{"compound": "Li3AgC2O6", "space_group": "P1", "method": "DFT (PBE)", "average electron effective mass [mₑ]": 1.17}
{"compound": "Bi3SbS2Se4", "space_group": "Cm", "method": "optB88-vdW", "remark": "doubtful: the gap is so narrow that the bands may be inverted", "average electron effective mass [mₑ]": 0.13}
{"compound": "SnSi2N4", "space_group": "P21/m", "method": "DFT (PBEsol)", "average electron effective mass [mₑ]": 0.40}
{"compound": "CsRbSBr3I3", "space_group": "R3m", "method": "PW91", "remark": "doubtful", "average electron effective mass [mₑ]": 0.28}
{"compound": "HfTiN2Cl2", "space_group": "Pmm2", "method": "GLLB-SC", "remark": "doubtful", "average electron effective mass [mₑ]": 0.70}
{"compound": "Cd4SnSiO8", "space_group": "P2/m", "method": "DFT (PBEsol)", "average electron effective mass [mₑ]": 0.16}
{"compound": "CsRbSnI2Br4", "space_group": "I-4m2", "method": "DFT (PBEsol)", "average electron effective mass [mₑ]": 0.27}
{"compound": "InGaSe2", "space_group": "R3m", "method": "r2SCAN+D4", "average electron effective mass [mₑ]": 0.11}
{"compound": "WMoTe4", "space_group": "Pmma", "method": "LDA (VWN)", "remark": "doubtful", "average electron effective mass [mₑ]": 0.47}
{"compound": "Al2AsSb", "space_group": "Pmn21", "method": "PW91", "average electron effective mass [mₑ]": 0.40}
{"compound": "HfSnS4", "space_group": "Imma", "method": "DFT (r2SCAN)", "average electron effective mass [mₑ]": 0.24}
{"compound": "La4Hf3ZrO14", "space_group": "R-3m", "method": "revPBE", "remark": "doubtful", "average electron effective mass [mₑ]": 2.83}